Within HSE06, silver substituting for palladium in CaPd4Ge2 (No. 136) (1 of 16 replaced) is found to have a N(E) within ~0.4 eV of EF of 0.373 states/eV per atom. Within PBEsol, a (110)-oriented surface of ordered Hf1.5Ti0.5Pd (No. 99) (4.6 Å thick film) is found to have a specific surface energy of 1.98 J/m^2.